Formula	Symmetry	Theory	Remark	Electron effective mass m* [m₀]
Pb4CdTe5	C2/m	r2SCAN meta-GGA	doubtful	0.15
ordered Cd0.25Mg0.75Te	Pmm2	HSE06 hybrid DFT	-	0.17